First-principles data

ligand substitution [Ga(H₂O)₆]³⁺ + C₉H₆NO⁻ → [Ga(C₉H₆NO)(H₂O)₄]²⁺ + 2 H₂O in water, ligand, in any protonation state: 8-hydroxyquinolinate by PBE0-D3(BJ)/SMD//B3LYP-D4 with 12 explicit outer waters (remark: the same calculation in ωB97M-V/SMD missed its lab check; the method's mean absolute error on like measurements is 3.3 log units) -> log stability constant (log₁₀ K) at 25 °C 15.3
rutile TiO2 (P42/mnm), Cu on Ti's site, net spin 2 μB at charge -1 and 1 μB at charge -2 by HSE06 (remark: depends on the cell's size) -> configuration coordinate displacement ΔQ for the -1/-2 transition 3.69 amu^½ Å, max. atomic displacement, -1/-2 0.16 Å
amorphous oxide with a metal composition of In:Ga:Zn = 3:1:1, O atom (bonded to 3 In and 1 Ga at 1.87 to 2.35 Å), quenched structure 7, no defects by HSE06 on r2SCAN geometries (remark: such values missed their lab check; a learned potential made the glass) -> ¹⁷O QCC (C_Q) 3.40 MHz
aqueous cleavage of the Si-Si bond of Si(OSiH3)(SiH3)(OH)-SiH3 (a cluster model of silicon with oxygen) by F⁻, associative attack at 1 molar etchant, with 3 more water molecules included explicitly by r2SCAN-D4/SMD//B3LYP-D4 (remark: this method missed its lab check; the change with temperature is unreliable) -> log10 k (Eyring, per bond, k in s⁻¹, 80 °C, 1 M etchant) 4.7
HfZrO4 (Pc), Mg on Hf's site next to Y on Hf's site, polar orthorhombic phase, Hf and Zr in alternate (001) planes, charge -1, atom: O with 1 O at 1.51 Å, 1 Mg at 1.99 Å, 1 Zr at 2.22 Å and 1 Y at 3.05 Å, 2.0 Å from the defect by HSE06 ΔSCF on r2SCAN geometries (remark: such values missed their lab check) -> ΔE_B(O 1s) relative to the same site in the perfect lattice 2.31 eV, O 1s BE shift referenced to the mean over O sites in the pristine host 2.07 eV
gallium nitride, O_N-Vac_N pair, charge +1, spin 1/2, about Cs symmetry, nucleus: N with 4 Ga at 1.93 to 1.97 Å, 3.61 Å from the atom with the most spin, mean of 2 alike by PBEsol on HSE06 geometries -> ¹⁴N Fermi contact hyperfine constant 14.2 MHz, ¹⁴N dipolar HFCC A_dip (A∥ = A_iso + 2A_dip) 1.01 MHz, e²Qq/h (¹⁴N) -0.43 MHz, Voronoi spin population of the atom 0.025 electrons
Pca2_1 HfO₂ (010) slab in vacuum (6 cation layers), polar axis c, 2×1 cell, bare, doped with 2 La for Hf and 1 O vacancy per 53 Å² cell, dopants in the outermost cation layer at the face with the higher vacuum level before doping by r2SCAN+rVV10 (remark: not checked against measurements; includes a lasting rearrangement of the host) -> mean CN_eff(La) 5.45, average La bond length 2.421 Å, average Bader charge of La 2.16 e, minimum distance between lanthanum atoms 4.63 Å, minimum distance between La and the oxygen vacancy 1.54 Å, mean Δ(bond vector) far from dopants 0.01 Å
the reaction cyclo[CH2CH2CH2CH2CH2]* → cyclo[CH2CH2CH2CH2CH]* + H* on Si/Ti-terminated Ti5Si3(0001) by harmonic transition-state theory on rev-vdW-DF2 (remark: this method missed its lab check on barriers; the program warned about an electronic state) -> log10 of the forward rate constant in s⁻¹ at 200 °C 11.7, log10 of the forward rate constant in s⁻¹ at 300 °C 11.9, log10 of the forward rate constant in s⁻¹ at 400 °C 12.1, common logarithm of the rate constant of the back reaction in s⁻¹ per site, at 300 °C and unit coverages -5.7, log₁₀ of the surface reaction probability per collision from the gas phase at 300 °C -0.2
rearranged form of bare monoclinic HfO2(001), then modified (added HCl: 5.7 per nm²), recoil ejection of HfCl from the surface, E_recoil = 15.44 eV applied to HfCl as a whole along the outward surface normal, 5 Hf-O and 1 Hf-Cl surface bonds, Hf 2.21 Å below the topmost atom, 1.06 nm² cell, 0 K, single trajectory, desorbing fragment = kicked atoms and any ligands dragged along, minus those lost by r2SCAN molecular dynamics (remark: may be off, as the trajectory didn't conserve energy well) -> magnetic moment within the departing fragment's atomic spheres at 14.8 fs 0.00 μB, magnetic moment within the departing fragment's atomic spheres at 29.8 fs 0.00 μB, magnetic moment within the departing fragment's atomic spheres at 46.3 fs 0.00 μB, magnetic moment within the departing fragment's atomic spheres at 65.8 fs 0.00 μB, magnetic moment within the departing fragment's atomic spheres at 89.49 fs 0.00 μB, magnetic moment within the departing fragment's atomic spheres at 117.97 fs 0.00 μB
cubic La2O3 (Ia-3), interstitial Pd by HSE06 (remark: the guest may have taken a host atom's site) -> r_min(Pd–La), charge state q = -2 2.67 Å
a Si vacancy with added H near the interface of pseudomorphic Si0.5Ge0.5 on Si(001), 3.4 Å into the Si from interface 1 by TASK (remark: one site in one model; the same calculation in HSE06 missed its lab check) -> 0/-1 trap level above the Si₀.₅Ge₀.₅ valence band edge 0.18 eV
clean wurtzite ZnO(101̄0), surface Zn atom (bonded to 2 O, and to 2 F of the adsorbate; 0.1 Å below the adsorbate-free surface's top heavy atom) beside reacted MoF6 (split into F5MoO (with O from the slab, on Zn) and F (on Zn)), surface coverage 0.75 nm⁻² by HSE06 ΔSCF on r2SCAN+rVV10 geometries (remark: its lab check passed, but had no case like this; other products may be lower) -> ΔBE(Zn 2p3/2) vs. the substrate peak 1.01 eV
(101) surface of α-cristobalite SiO₂ with 4.9 Q³ silanols/nm², band of the O-H stretch of OH bonded to Si (one mode per cell) at the reacting site before the step Zr-O-H* + HfCl4 → Zr-O-HfCl3* + HCl (earlier: ZrCl4 binds at O-H and loses Cl as HCl, then H2O replaces the grafted group's Cl with OH, releasing HCl (three times)), slab model with a cell area of 1.6 nm² by rev-vdW-DF2 -> average length of the stretching bonds 0.975 Å
nickel monoaluminide (Pm3̄m), vacancy-mediated Re diffusion, occupying the Ni lattice site, associated with a missing Ni atom by r²SCAN (remark: this method missed its lab check) -> activation energy for diffusion with a frozen-in vacancy concentration 3.60 eV
β-Si3N4(0001) with 6.0 Cl and 6.0 NH per nm², etch step (*N)2(*NH)SiCl + HF(g) + HF(g) → (*N)2SiClF + *NH2 + HF(g) (HF breaking the Si-N back bond (to *NH), with a second HF as the proton's relay), 1.50 nm² cell by r2SCAN+rVV10 (remark: one edge is a state of the slab's back) -> HOMO level of the slab before the etch step (E_vac = 0) -6.42 eV, LUMO level of the slab before the etch step (E_vac = 0) -1.85 eV
copper (Fm3̄m), periodically ordered alloy containing 1 Pb_Cu per 16 Cu lattice sites, Cu₁₅Pb (neutral, Im-3m), loaded in tension along [110] with the transverse and shear stresses relaxed by r²SCAN -> strain energy at 10% tensile strain 20.5 meV/atom
amorphous Zn2SiO4, reaction Zn-O + CH3OH → Zn-OCH3 + H-O of one molecule with one Zn-O bond, at one 1.94 Å bond picked for a low transition state, with the attacked Zn bonded to 4 O, and the leaving O to 1 Si and 2 Zn at angles of 91° and 164° to the bond by r2SCAN+rVV10 (remark: a learned potential made the glass) -> calculated E_g(Γ) before the molecule arrives 2.66 eV, calculated supercell band gap at Γ with the unreacted molecule nearby 2.82 eV
Ruddlesden-Popper Ca4Zr3O10, (001) film at -2% biaxial strain, space group P21/c by LDA (remark: not checked against measurements; the Ruddlesden-Popper cell can't hold tilts that may lower it) -> calculated band gap E_g 4.1 eV
an O vacancy with added H near the interface of amorphous HfO2 on amorphous InGaZnO4, 6.3 Å into the amorphous InGaZnO4 from interface 1 by r²SCAN (remark: one site in one model; shallow levels aren't counted; the passivant doesn't stay bonded at the defect; includes a wider rearrangement of the stack; its depth differs with its charge) -> Fermi-level-independent charge state in the band gap of amorphous InGaZnO₄ 3 e
a-Nb₂O₅, reaction Nb-O + H2S → Nb-SH + H-O of one molecule with one Nb-O bond, a single typical 1.94 Å bond between the attacked Nb (bound to 7 O) and the leaving O (bound to 2 Nb, bond angle 166°) by PBE0-D3(BJ) on r2SCAN+rVV10 geometries (remark: barely checked against measurements; a learned potential made the glass; other bonds change too; probably about 0.2 eV too low, to judge by coupled cluster on molecules; the search is unsure in glasses with a metal; the attacked bond doesn't fully break) -> transition-state energy relative to the gas-phase molecule and pristine glass 0.71 eV, activation energy relative to the molecule's lowest-energy state next to the bond 0.39 eV
amorphous Ta₂O₅ with 4.7×10¹⁴ OH/cm², reaction O-H* + O-Zr(C5H5)(NMe2)2* → (O)2Zr(C5H5)(NMe2)* + HNMe2 (later ligand exchange; following O-H* + ZrCp(NMe2)3 → O-Zr(C5H5)(NMe2)2* + HNMe2; the grafted Zr is bonded to one O of the surface; one surface proton has also moved), 1.27 nm² simulation cell by HSE06-D3(BJ)//r2SCAN+rVV10 (remark: not checked against measurements; one patch of a glass that a learned potential made; the starting surface has a lower form) -> reaction energy to the separated products -0.13 eV, best-site reaction energy, products separated -0.43 eV, reaction energy to the adsorbed products, before desorption -1.00 eV, energy needed to release the adsorbed product into the gas phase 0.87 eV
CH₂C(CH₂)NCHC(ads) → CH₂C(CH₂)N(ads) + CHC(ads) on NiSi₂(111) (Si termination, Si precoverage 15.6 nm⁻²), periodic surface cell of 1.15 square nanometres by harmonic transition-state theory on RPBE//rev-vdW-DF2 (remark: the surface itself rearranges; the barrier may be too high, as the path starts above the reactants' lowest state) -> log10 of the forward rate constant in s⁻¹ at 200 °C 0.1, log10 of the forward rate constant in s⁻¹ at 300 °C 2.5, log10 of the forward rate constant in s⁻¹ at 400 °C 4.2
CH₃CH₂OH(ads) → CH₃CHOH(ads) + H(ads) on Mo(110) at a C₆H₆ precoverage of 1.7 nm⁻², periodic surface cell of 1.75 square nanometres by optB88-vdW//rev-vdW-DF2 (remark: the same calculation in rev-vdW-DF2 missed its lab check on clean surfaces' barriers; any barrier to entering the layer is left out) -> energy of the activated complex relative to the reactant in the gas phase -0.12 eV
SiC (polytype 4H, P63mc) with 7.6×10²⁰ cm⁻³ of Zn impurities at 1.56% occupancy of the Si sublattice, neutral impurity under periodic boundary conditions, hexagonal-layer site surrounded by 4 C, site-symmetry group 3m, cell held at the undoped r2SCAN lattice, without spin-orbit coupling by TASK on r2SCAN geometries (remark: not checked against measurements; another form is close in energy, and other methods may prefer it) -> band velocity relative to the undoped band's, corrected for the dopant array's band folding, valence band, at the level one hole per dopant would reach 0.88, unfolded VB spectral weight retention at the one-hole-per-dopant level 62 %, zinc share of the valence band at the level one hole per dopant would reach 4.5 %, valence-band projection onto the replaced host atom prior to doping, at the Fermi level of one hole per dopant 0.4 %
zinc-blende AlAs (F-43m), C on As's site next to Te on As's site, charge 0, Cs symmetry, local vibrational mode: the 9th highest of 13 found about its light atoms, mostly of atoms other than the defect's C, in a phonon gap by r²SCAN (remark: further local modes may be missing) -> fraction of the mode's kinetic energy on an Al atom 2.03 Å from the defect's C (largest fraction among 3 such atoms) 0.26, fraction of the mode's kinetic energy on an Al atom 2.03 Å from the defect's C (2nd largest fraction among 3 such atoms) 0.23, proportion of the vibrational mode's kinetic energy carried by an Al neighbour 2.03 Å away from the C of the defect (3rd greatest share of 3 such neighbours) 0.10, mode kinetic energy fraction on Al at 2.00 Å from the defect's C 0.09, kinetic energy fraction of the mode localized on an Al atom near the defect 0.03
the aqueous cleavage of the Ga-P bond of Ga(OH)2(H2O)-PH2 (a cluster model of GaP) by H3PO4, 6 further explicit waters, etchant at 1 mol/L, a path on which the metal first binds the new group by LC-ωPBE-D3(BJ)/SMD//B3LYP-D4 (remark: this method missed its lab check; the metal has fewer neighbors than in many solids, so may react far more easily than its film; the metal may hold too few waters; ωB97M-V's barriers on metals are below measured ones) -> Δ‡G at 25 °C (greatest increase from the reactants or any preceding local minimum) 51.9 kJ mol⁻¹, log10 k (Eyring, per bond, k in s⁻¹, 25 °C, 1 M etchant) 3.7
amorphous oxide with a metal composition of In:Ga:Zn = 10:1:1, O atom (bonded to 2 In and 1 Ga at 1.92 to 2.13 Å), quenched structure 6, no defects by r²SCAN (remark: such values missed their lab check; a learned potential made the glass; the sign means little, as η is near 1) -> ¹⁷O QCC (C_Q) 4.33 MHz, η (EFG) 0.91
Si(100)(2×1)-Cl, one Cl atop each dimer atom, etch step (*Si)SiCl3 + Br(g) → *Si• + SiBrCl3(g) (Br• breaking the last Si-Si back bond; once the site has reacted with 2 Cl2), in-plane supercell area: 1.18 nm2 by transition-state theory on HSE06-D3(BJ)//r2SCAN+rVV10 with a CCSD(T) cluster correction (remark: this method missed its lab check on barriers; a lower path may exist; includes the strain of a crowded layer; semilocal DFT tends to lower or remove radicals' barriers; without the halogen atom's spin-orbit coupling) -> log10 of the rate per vacant site in s⁻¹ for barrier crossing from the gas phase, 1 Torr and 25 °C -6.7, log10 of the rate per vacant site in s⁻¹ for barrier crossing from the gas phase, 1 Torr and 250 °C -2.0, log10 of the rate per vacant site in s⁻¹ for barrier crossing from the gas phase, 1 Torr and 600 °C 0.6
CuCl2(001), reaction Cu* + 2 Cl* + 2 Htfac(g) → Cu vacancy + Cu(tfac)2(g) + 2 HCl(g) (tfac = trifluoroacetylacetonate) at a top Cu atom (originally bonded to 4 Cl), 1.67 nm² cell by rev-vdW-DF2//r2SCAN+rVV10 (remark: r2SCAN+rVV10 missed its lab check on which materials etch; a lower magnetic state may exist; its electronic state is in doubt) -> ΔE_rxn per atom removed (overall reaction) 2.63 eV
Os2Al3 (I4/mmm), free-standing 1.5 nm diameter [100] nanowire, 40 atoms per repeat, as Al24Os16 by PBEsol + non-self-consistent spin-orbit coupling on rescaled r2SCAN geometries (remark: functionals differ widely on its moments; its moments gain little, and may vanish with more k-points) -> DOS at E_F 0.460 states/(eV atom)
amorphous oxide with a metal composition of In:Ga:Zn = 1:1:4, H atom (neighbours Zn at 1.63 Å (which has 3 O), Ga at 1.85 Å (4 O); nearest O at 2.50 and 2.60 Å) at an O vacancy with one H 3.8 Å away (charge -1; as H on metal; the missing O was bonded to 1 In, 1 Ga and 2 Zn; the metals nearest to the vacant site are Zn at 1.6 Å, In at 1.6 Å, Zn at 2.1 Å, Zn at 2.4 Å and Ga at 2.9 Å) by LAK on r2SCAN geometries (remark: such values missed their lab check, which had only other elements; a learned potential made the glass; it may ionize in a larger cell; metals trap two of the electrons, and in HSE06 such forms are almost never as stable as charge +1) -> ²H quadrupole coupling C_Q (eQV_zz/h) 0.051 MHz, η (EFG) 0.65
amorphous ternary oxide containing indium and gallium in a mole ratio of 1 to 2, O atom (bonded to 2 In and 1 Ga; 2.60 Å from the defect) at an O vacancy (charge +2; the missing O was bonded to 2 In and 1 Ga; nearest metals Ga at 2.0 Å, In at 2.1 Å, In at 2.5 Å, In at 3.0 Å and In at 3.2 Å) by r²SCAN (remark: such values missed their lab check; a learned potential made the glass) -> ¹⁷O QCC (C_Q) 4.52 MHz, η (EFG) 0.44